Simulation summary

A Zn atom (bonded to 3 O and 1 H; to 4 O without the defect; 1.67 Å from the defect) at an O vacancy holding two H (charge +2; as one H on metal and a hydroxyl; the missing O was bonded to 1 Ga and 3 Zn; nearest metals Zn at 1.7 Å, Zn at 2.0 Å, Zn at 2.9 Å, Ga at 3.0 Å and Zn at 3.1 Å) in Ga-Zn-O in the amorphous phase (Ga:Zn at. ratio 1:2) was studied in r²SCAN (remark: not checked against measurements; a learned potential made the glass; includes a lasting rearrangement of the glass; without the cell's charged background, about 0.2 eV higher per unit of positive charge; with the core hole its sign may differ), where its Zn 1s binding energy shift in the initial-state approximation, relative to the Zn mean in the pristine film equals 0.74 eV and its initial-state Zn 1s core-level binding energy shift relative to the same atom in the defect-free structure equals 0.50 eV.

substitutionally Sb-doped MgZnO2 (Pmc21), Sb_Zn on 3.12% of the Zn sites, 6.6×10²⁰ cm⁻³ (ordered alloy, periodic array of neutral dopants, at the undoped r2SCAN lattice, site symmetry m, no spin-orbit coupling) was studied in r²SCAN (remark: not checked against measurements; another form is close in energy, and other methods may prefer it), where its Fermi energy measured from the bottom of the conduction band in the dopant-free host with as many added electrons and a uniform neutralizing background equals 0.754 eV.

Within HSE06 on r²SCAN+rVV10 geometries, HfS2 (P-3m1) with Cl replacing 2.08% of the S atoms, i.e. 6.2×10²⁰ Cl atoms per cm³ (bulk layered crystal, periodic array of neutral dopants, at the undoped r2SCAN+rVV10 lattice, no spin-orbit coupling) (remark: not checked against measurements) is found to have a Fermi level position above the conduction band edge of the undoped host in the rigid-band approximation (RBA) at the same electron count of 0.112 eV and a g(EF) of the undoped host in the rigid-band model at equal electron concentration of 9.9e+21 per eV per cm³.

A Mg(C) center in 3C-CSi (space group F-43m, cubic) (neutral, Mg relaxed off the site, like an interstitial beside a vacancy, 1e20 defects/cm³) was studied in PBEsol (partly with r²SCAN force constants) + T-matrix and Boltzmann transport (remark: the same calculation in r2SCAN missed its lab check; from a small supercell, whose images affect the defect strongly), where its mode-averaged phonon scattering rate at 2 THz due solely to defect-induced mass disorder equals 0.015 ns⁻¹, its mode-averaged phonon scattering rate at 3 THz due solely to defect-induced mass disorder equals 0.082 ns⁻¹, its mode-averaged phonon scattering rate at 4 THz due solely to defect-induced mass disorder equals 0.29 ns⁻¹, its mode-averaged phonon scattering rate at 6 THz due solely to defect-induced mass disorder equals 2.2 ns⁻¹, its mode-averaged phonon scattering rate at 8 THz due solely to defect-induced mass disorder equals 11 ns⁻¹ and its mode-averaged phonon scattering rate at 12 THz due solely to defect-induced mass disorder equals 6.4 ns⁻¹.

Within HSE06//r²SCAN+rVV10, one Zr adatom on adsorbate-free anatase TiO2(101) (remark: the same calculation in r2SCAN+rVV10 missed its lab check on barriers; the adatom is metastable, as it's lower once it enters or rearranges the surface; the program warned about an electronic state) is found to have an activation energy for adatom hopping along the easiest direction of 1.568 eV.

A surface W atom (bonded to 10 W, and to B of the adsorbate; level with the adsorbate-free surface's top heavy atom) beside the adsorbed product of the step B2H6 → H* + B2H5* (B2H6 dissociates at its B-H bond) on bare W(110) slab (coverage 0.88 per nm²) was studied in r²SCAN on r²SCAN+rVV10 geometries (remark: the product may have lower forms), where its Bader effective charge of tungsten in the ground state equals 0.14 e and its Bader atomic charge q(W) in the core-hole final state, hole charge counted equals -0.46 e.

Within HSE06, a H(i) center in fluorite CaF2 (net spin 0 μB at charge +1 and 1 μB at charge 0) (remark: one charge is never the lowest (negative U); one vibration describes it poorly; from an extrapolated curve; such values missed their lab check) is found to have a Huang-Rhys parameter for charge state 0, from the relaxed geometry of charge state +1 of 150.

Within rev-vdW-DF2, CH3 on C2H5-precovered Ru(10-15) (5.9 C2H5/nm²) (1.35 nm² cell) (remark: the layer rearranges into a higher form than its reference, and a lower one may exist; the layer has a lower arrangement that the search missed; the search may have missed a lower arrangement of the layer) is found to have a nearest surface Ru distance from adsorbate C of 2.14 angstrom and an intra-adsorbate C–H bond length of 1.10 angstrom.

Within r²SCAN+rVV10//rev-vdW-DF2, the reaction AlH3(N(CH3)3)* → AlH3* + N(CH3)3* on Rh(111) precovered with 1.9 acac per nm² (1.57 nm² cell, acac: acetylacetonate) (remark: the same calculation in rev-vdW-DF2 missed its lab check on clean surfaces' barriers; the barrier may be too high, as the path starts above the reactants' lowest state; only an estimate, as no saddle converged; the slab's lower magnetic state isn't used) is found to have an apparent activation barrier, referenced to the gas-phase reactant of -1.89 eV.

An O atom (neighbours Ga at 1.85 Å (which has 4 O), In at 2.02 Å (5 O), Zn at 2.07 Å (4 O)) in reduced-density amorphous InGaZnO4 (ρ = 4.75 g cm⁻³) (defect-free, quenched sample 7, 1 eV broadening, energy scale calibrated to ZnO's measured peak) was studied in r²SCAN with a full core hole (remark: such values missed their lab check; a learned potential made the glass), where its O K-edge absorption threshold (taken at a cross-section of 0.25 Mb) equals 531.22 eV, its O K-edge XAS centroid (528–548 eV) equals 538.28 eV, its oxygen K-edge absorption peak energy (1st of 2 peaks) equals 535.7 eV and its energy of the 2nd of 2 maxima in the oxygen K-edge X-ray absorption spectrum equals 539.4 eV.

a dangling bond on an As atom bonded to one Al, one Ga and one In, near the interface of Al2O3 with As-terminated In0.5Ga0.5As(001) (1.1 Å into the In0.5Ga0.5As from interface 1, the upper As-terminated (001) face of In0.5Ga0.5As against Al2O3, total charge 0, reaction: As-H + H2O → As-OH + H2) was studied in RPBE (remark: one path at one site in one model; an end point may not be fully relaxed; may include a change elsewhere in the stack; the path dips below its end; not checked against measurements), where its final-state energy relative to the isolated neutral passivated site and gas-phase H2O equals 1.91 eV.

interphase-boundary diffusion of O along coincidence-matched Ru(0001)/N-terminated TiN(111) (matched at 16:13 surface cells, rotated by 13.9°, TiN strained by 0.3% and 0.3%) was studied in RPBE (remark: the same calculation in r2SCAN missed its lab check; an idealized interface; some host atoms leave their sites in the lowest form), where its interstitial O migration energy along [2-1-10] equals 2.02 eV and its interstitial O migration energy along [01-10] equals 2.02 eV.

Within ωB97M-V//ωB97X-D3(BJ), gaseous AsMe(tBu) (name: (tert-butyl)(methyl)arsenic) (remark: not checked against measurements) is found to have an EA (adiabatic) of 0.84 eV.

Within DD-RSH-CAM, a Nb(Ge) center in zinc-blende Ge0.5Si0.5 (remark: a charge may not be stable; unreliable, as a larger cell changes the relaxation energy greatly) is found to have an E_rel (e⁻ capture at q = 0) of 0.16 eV.

Within rev-vdW-DF2//r²SCAN+rVV10, the reaction O-H* + InCp → O-In* + CpH (first ligand exchange) on hydroxylated bixbyite In2O3(111), with 3.4 bridging OH per nm² (1.78 nm² cell) (remark: not checked against measurements; a bond of the adsorbed molecule has already changed) is found to have an adsorption energy before reaction (negative if bound) of -1.58 eV.

Within r²SCAN, Ar hopping between interstitial positions in NZr (space group Fm-3m, cubic) (at rest Ar takes a site of N and pushes that atom out, at the highest saddle for diffusion in three dimensions, Ar next to 4 N and 6 Zr, host N displaced off the lattice sites) is found to have a nearest Ar–N separation of 2.40 angstrom, a nearest Ar–Zr separation of 2.45 angstrom and an off-centre distance of argon from the closest ideal nitrogen site (vacated) of 0.34 angstrom.